Task: estimate the transition-state theory on rev-vdW-DF2//r²SCAN+rVV10 (no better than guessing on published processes) result for the initial uptake of tetrakis(dimethylamido)hafnium after the inhibitor thiophene (100 Pa; a full layer wherever it stays) on bare Ru(0001) vs. a-HfO2 (6.7 OH/nm²) (partial pressure of the precursor: 10 Pa) (remark: this method missed its lab check on sticking probabilities; first steps on ideal surfaces, not a film's selectivity; one patch of a glass that a learned potential made; this approach missed its lab check on selectivity; uptake on Ru(0001) is rough).
Answer: base-10 logarithm of the uptake rate on Ru(0001) relative to HfO2 at 150 °C -5.8, base-10 logarithm of the uptake rate on Ru(0001) relative to HfO2 at 250 °C -6.7 and base-10 logarithm of the uptake rate on Ru(0001) relative to HfO2 at 350 °C -7.1